Simulation summary

[HSE06] β-Al2Ca3N4: theoretical band gap Eg = 3.75 eV